crystal	space group	case	experiment	functional	remark	result
schafarzikite-type NiO4Sb2	-	neutral Ni monovacancy (V_{Ni}), 28-site supercell	-	r²SCAN+rVV10	not the ground state	calculated largest energy gap near the Fermi level 0.610 eV; calculated energy of the lowest unoccupied state relative to the highest occupied state 0.610 eV
GaNbO4	Cmmm, orthorhombic	(010) slab, 6.7 Å thin film	-	PBE	-	electron affinity χ 4.48 eV
GePt4Si3	Pm, monoclinic	-	-	PBE	-	average DOS within approximately ±0.4 eV of the Fermi level 0.249 states/eV per atom
TiGeSb	-	(100) film, about 7 Å thick, with Bi for the outermost Sb	-	rSCAN	-	calculated band-gap energy 0.00 eV
Pt4Se4TeS3	P3m1	-	-	PBE+D3(BJ)	-	average DOS within approximately ±0.4 eV of the Fermi level 0.234 states/eV per atom; ΔH_mix relative to PtSeTe (P3m1) and PtSeS (P3m1) 15.82 meV atom⁻¹
Al3La3N2O6	Cm, monoclinic	-	-	HSEsol	-	calculated largest energy gap near the Fermi level 3.590 eV; calculated energy of the lowest unoccupied state relative to the highest occupied state 3.590 eV
Hf4N3	I4/mmm, tetragonal	(100) slab, 11.2 Å thin film	-	r2SCAN	-	average DOS within approximately ±0.2 eV of the Fermi level 0.420 states/eV per atom
BiSbSe2Te	C2/m, monoclinic	sheet, 1-layer slab	-	PBE+D3(BJ)	-	electron affinity χ 4.67 eV
Al3AsP2	Imm2, orthorhombic	-	-	WC	doubtful	CBM effective mass 0.32 m_e
Pt3SSe5	Cm, monoclinic	sheet, 1-layer slab	-	optB86b-vdW	doubtful	E_vac − E_VBM 5.99 eV
AlGaO3	R3c, rhombohedral	(11-20) slab, 4.9 Å thin film	-	SevenNet-l3i5 (machine-learned potential)	-	surface energy σ 1.44 J m-2
Bi2InSbS2Te4	Pm	-	-	PBE+D3(BJ)	-	harmonic mean of the directional hole effective masses 0.207 m_e; Hill-averaged shear modulus GH 18.06 GPa; E_Hill 46.26 GPa; largest normal-mode wavenumber at the simulation cell's Brillouin-zone center 204.4 cm-1; ΔH_mix relative to BiSbSTe2 (R3m) and BiInSTe2 (R3m) -5.215 meV atom⁻¹; ν_VRH 0.281
BGa2P3	Cc, monoclinic	substitutional S impurity at the P site (S_{P}) (site 2 of 3), 1 in every 18 substituted	-	LDA	-	calculated largest energy gap near the Fermi level 0.908 eV; calculated energy of the lowest unoccupied state relative to the highest occupied state 0.000 eV
S phase (Al2CuMg)	-	(001) slab, 3.6 Å thin film	-	r2SCAN	doubtful: it includes the strain energy of another functional's geometry	surface energy σ 1.60 J m-2
rutile-type O2Si	-	(100) slab, 10.6 Å thin film	O2Si (amorphous): ionisation energy = 9.4 eV	PBE	-	E_vac − E_VBM 8.58 eV
Cd3Mg6O10Zn	Pm, monoclinic	-	-	SevenNet-0 (machine-learned potential)	-	Hill-averaged shear modulus GH 61.69 GPa; E_Hill 162.7 GPa; largest normal-mode wavenumber at the simulation cell's Brillouin-zone center 576.2 cm-1; ΔH_mix relative to Mg3Zn2O5 (R-3m) and Mg3Cd2O5 (R-3m) 10.22 meV atom⁻¹
Si2SrZn2	Imm2, orthorhombic	(010) slab, 8.9 Å thin film	-	PBE	doubtful	average DOS within approximately ±0.2 eV of the Fermi level 0.398 states/eV per atom
AsClO4Y4	P2/m, monoclinic	neutral Y monovacancy (V_{Y}) (site 2 of 2), 30-site supercell	-	r2SCAN	-	net spin magnetic moment per cell 1 Bohr magnetons; largest atomic spin magnetic moment 0.205 Bohr magnetons
diamond-cubic Ge	-	(001) slab, 4.3 Å film with H-terminated surfaces	-	HSE06	-	calculated lowest direct bandgap 2.935 eV
CrCsF4	P-62m, hexagonal	-	-	PBEsol	-	largest atomic spin magnetic moment 2.282 Bohr magnetons
AuGa2	Fm-3m	(111) surface, 7.2 Å film	-	PBE+D3(BJ)	-	work function 4.10 eV
LiYNCl	R3m	-	-	HSE06@PBE	-	calculated lowest direct bandgap 4.781 eV
HfSi	-	(100) film, about 14 Å thick, with Zr for the outermost Hf	-	PBE	-	⟨dNN⟩ 2.573 Å; thickness excluding van der Waals radii 12.31 Å; separation between a replacement atom and the closest atom in the rest of the thin film 2.626 Å
Hg2SSe	Cm, monoclinic	(010) slab, 4.3 Å thin film	-	PBE	doubtful: it includes the strain energy of another functional's geometry	surface energy σ 0.07 J m-2
Si2N2O	Cmc21	(110) surface, 18.8 Å film	-	r2SCAN	-	electron affinity χ 2.57 eV
HfMgO6PbTi	R3m, rhombohedral	-	-	MACE-MPA-0 (machine-learned potential)	-	mean atomic volume 13.4 Å^3/atom
Ba3CdO4	Pm-3m, cubic	-	-	PBE	-	bulk modulus B0 71 GPa
GaAl	Pm	Cd substituting for Al (next to 8 Al and 4 Ga), 1 in 16	-	r2SCAN	doubtful	average DOS within approximately ±0.4 eV of the Fermi level 0.322 states/eV per atom
GeO6Ti2	C2, monoclinic	(001) slab, 17.8 Å thin film	-	PET-MAD-S 1.6 (machine-learned potential)	-	surface energy σ 1.76 J m-2
MoS6W2	Cm, monoclinic	-	-	PBE+D3(BJ)	doubtful	static k value 12.3
As2Ga4PSb	P-42m, tetragonal	-	-	LDA+SOC	doubtful: the gap is so narrow that the bands may be crossed or inverted	calculated band-gap energy 0.02 eV
MgZnO2	R-3m	N substituting for O, under +2.4% of biaxial strain in the (0001) plane ({111} on the underlying cubic axes), 1 in 14	-	RPBE	doubtful: it includes the strain energy of another functional's geometry	substitutional energy 5.12 eV